Calculated properties

Calculations on B19 PtV (under an applied pressure of 5 GPa) with r2SCAN meta-GGA yield a longest V–neighbour distance in the first coordination sphere of 2.765 Å and a relative volume change of -1.829 %.
With r2SCAN meta-GGA, we obtain for Ta3Ti2V3 in Immm, no. 71 (under an applied pressure of 10 GPa) a longest V–neighbour distance in the first coordination sphere of 3.123 Å and a relative volume change of -5.183 %.
With HSE06 hybrid DFT, we obtain for CuV2O6 in P-1 a longest V–neighbour distance in the first coordination sphere of 1.974 Å.
Calculations on Nb15V in Cmmm with r2SCAN meta-GGA yield a longest V–neighbour distance in the first coordination sphere of 2.841 Å.
Calculations on NbTaTe8VW in Cm, no. 8 ((100)-plane biaxial strain: +3%) with r2SCAN+rVV10 yield a longest V–neighbour distance in the first coordination sphere of 2.768 Å and a strain perpendicular to the (100) plane of -3.885 %.
Calculations on VW3 in Immm, no. 71 ((010)-plane biaxial strain: -0.8%) with r2SCAN meta-GGA yield a longest V–neighbour distance in the first coordination sphere of 2.717 Å and a strain perpendicular to the (010) plane of 0.743 %.
With HSE06 hybrid DFT, we obtain for F8TlV in Amm2, no. 38 (+2% axial strain in the [001] direction) a longest V–neighbour distance in the first coordination sphere of 1.955 Å and an average transverse strain of -0.770 %.
With DFT (PBEsol), we obtain for VCo4Ga3 in Cmcm (at 2.5 GPa) a longest V–neighbour distance in the first coordination sphere of 2.469 Å and a relative volume change of -1.149 %.
Calculations on Ti3VB4 in Cm (+1.5% uniaxial strain along [100]) with r2SCAN meta-GGA yield a longest V–neighbour distance in the first coordination sphere of 2.500 Å and an average transverse strain of -0.265 %.
With HSE06 hybrid DFT, we obtain for O5SbSrV in P-1, no. 2 ((100)-plane biaxial strain: -3%) a longest V–neighbour distance in the first coordination sphere of 1.743 Å and a strain perpendicular to the (100) plane of 1.452 %.
With r2SCAN meta-GGA, we obtain for V7Mo2 in C2/m (at 2 GPa) a longest V–neighbour distance in the first coordination sphere of 3.042 Å and a relative volume change of -0.932 %.
With r2SCAN+D3(BJ), we obtain for Mo3VS2Se6 in Pm (+1.2% biaxial strain in the (001) plane) a longest V–neighbour distance in the first coordination sphere of 2.492 Å and a strain perpendicular to the (001) plane of -0.605 %.
With r2SCAN meta-GGA, we obtain for calcium metavanadate in C2/m, no. 12 ((001)-plane biaxial strain: +2.4%) a longest V–neighbour distance in the first coordination sphere of 1.955 Å and a strain perpendicular to the (001) plane of -1.946 %.
With r2SCAN meta-GGA, we obtain for Fe5S8V in Pm, no. 6 (under an applied pressure of 10 GPa) a longest V–neighbour distance in the first coordination sphere of 2.310 Å and a relative volume change of -10.28 %.
With r2SCAN meta-GGA, we obtain for B6CaCrV in Imm2, no. 44 ((001)-plane biaxial strain: +0.8%) a longest V–neighbour distance in the first coordination sphere of 2.242 Å and a strain perpendicular to the (001) plane of -0.416 %.
Calculations on HfO4V in C2/m, no. 12 ((001)-plane biaxial strain: +0.8%) with HSE06 hybrid DFT yield a longest V–neighbour distance in the first coordination sphere of 1.662 Å and a strain perpendicular to the (001) plane of -0.469 %.
Calculations on VAu4 in C2/m (+1% biaxial strain in the (100) plane) with r2SCAN meta-GGA yield a longest V–neighbour distance in the first coordination sphere of 2.912 Å and a strain perpendicular to the (100) plane of -1.325 %.
Calculations on Si4Ti3V2 in P21/c, no. 14 ((001)-plane biaxial strain: +1.5%) with r2SCAN meta-GGA yield a longest V–neighbour distance in the first coordination sphere of 2.691 Å and a strain perpendicular to the (001) plane of -0.686 %.
With r2SCAN meta-GGA, we obtain for RhV in Cmmm, no. 65 (-1.5% axial strain in the [010] direction) a longest V–neighbour distance in the first coordination sphere of 2.802 Å and an average transverse strain of 0.512 %.
With r2SCAN meta-GGA, we obtain for Hf2O8TiV in C222, no. 21 a longest V–neighbour distance in the first coordination sphere of 1.957 Å.